Calculated properties

We ran HSE06 on r2SCAN geometries on an In atom (neighbours O at 2.05, 2.09, 2.13 and 2.29 Å; nearest metal Zn at 3.07 Å; 3.71 Å from the defect) with the most spin in its sphere at an O vacancy holding one H (charge 0; as H on metal; the missing O was bonded to 1 In, 1 Ga and 1 Zn; nearest metals Zn at 1.9 Å, In at 2.3 Å, Ga at 3.2 Å, In at 3.7 Å and In at 3.8 Å) in amorphous InGaZnO4 of low density (5.24 g/cm³) (remark: a learned potential made the glass; it may ionize in a larger cell; this form is never the stable one in HSE06) and found that its net s spin on the atom (in its PAW sphere) is 0.121 electrons, its net p spin on the atom (in its PAW sphere) is 0.028 electrons and its net d spin on the atom (in its PAW sphere) is 0.001 electrons.